Simulation summary

r²SCAN gives the (110) surface of Cu5Ag (P4/mmm) a surface energy of 1.45 J/m².

r²SCAN gives the hexagonal Mn₅Si₃ (0001) surface (P6₃/mcm, No. 193) a surface energy of 1.74 J/m².

r²SCAN predicts that the Mn₂BaAs₂ (101̄2) surface (P3̄m1, No. 164) has a surface energy of 0.70 J/m².

r²SCAN predicts that the (111) surface of Ti3NiAl2N (Fd-3m) (no spin) has a surface energy of 2.22 J/m².

r2SCAN+rVV10 predicts that the (230) surface of Zn3MoN4 (Pmn21) has a surface energy of 1.29 J/m².

r2SCAN+rVV10 predicts that the Ba₂GeP₂ (221̄) surface (P2₁/c, No. 14) has a surface energy of 0.65 J/m².

r2SCAN+rVV10 gives the Al₂SbAs (102) surface (I4̄2d, No. 122) a surface energy of 0.85 J/m².

r2SCAN+rVV10 predicts that the (100) surface of Hg3Bi4Sb2 (P-1) has a surface energy of 0.50 J/m².

r2SCAN+rVV10 predicts that the (11-1) surface of CuGaTeS (Cc) has a surface energy of 0.57 J/m².

r²SCAN gives the SnHgAg₂Te₄ (001) surface (I4̄, No. 82) a surface energy of 0.24 J/m².

r²SCAN predicts that the (001) surface of Cu2CdSnTe2Se2 (Fmm2) has a surface energy of 0.27 J/m².

r2SCAN+rVV10 gives the In₄SbP₃ (210) surface (P4̄3m, No. 215) a surface energy of 0.88 J/m².

r²SCAN predicts that the ThGeSe (001) surface (I4/mmm, No. 139) has a surface energy of 0.41 J/m².

r²SCAN predicts that the (113) surface of HfCuGeAs (P4/nmm) has a surface energy of 1.36 J/m².

r²SCAN predicts that the ZnV₃ (100) surface (Pm3̄n, No. 223) has a surface energy of 2.32 J/m².

r2SCAN+rVV10 gives the Bi₂ZnK₄ (001) surface (C222₁, No. 20) a surface energy of 0.29 J/m².

r²SCAN predicts that the (10-10) surface of CsPbLaF6 (P3) has a surface energy of 0.44 J/m².

r²SCAN gives the TbLa₃O₆ (213̄1) surface (R3̄, No. 148) a surface energy of 1.04 J/m².

r2SCAN+rVV10 gives the Zn₂CdMgSe₄ (102) surface (I4̄2m, No. 121) a surface energy of 0.54 J/m².

r²SCAN gives the MnTi₃ (311) surface (Fm3̄m, No. 225) a surface energy of 2.05 J/m².

r²SCAN gives the Ir₂Ho₂Si (112) surface (Immm, No. 71) a surface energy of 1.41 J/m².

r²SCAN gives the (101) surface of BeSiAsP (I212121) a surface energy of 1.16 J/m².

r2SCAN+rVV10 predicts that the BiCa₂F (110) surface (P4/nmm, No. 129) has a surface energy of 0.65 J/m².

r2SCAN+rVV10 gives the ScTlS₂ (0001) surface (P6₃/mmc, No. 194) a surface energy of 0.34 J/m².

r²SCAN gives the Sc₅SiS₄ (310) surface (I4/m, No. 87) a surface energy of 0.70 J/m².

r2SCAN+rVV10 predicts that the NiSc₂ (211) surface (Fd3̄m, No. 227) (no spin) has a surface energy of 1.72 J/m².

r2SCAN+rVV10 predicts that the (023) surface of NbBr4 (C2/m) has a surface energy of 0.25 J/m².

r2SCAN+rVV10 gives the chalcopyrite Ga₂AsP (211) surface a surface energy of 1.09 J/m².

r²SCAN gives the TlZr₂N (0001) surface (P6₃/mmc, No. 194) a surface energy of 1.71 J/m².

r2SCAN+rVV10 gives the SiSeS (101̄) surface (C2/m, No. 12) a surface energy of 0.12 J/m².

r²SCAN gives the Rh₅ZrY₄ (215) surface (P4/mmm, No. 123) a surface energy of 1.49 J/m².

r²SCAN predicts that the CdMgSeS (112̄0) surface (P3m1, No. 156) has a surface energy of 0.42 J/m².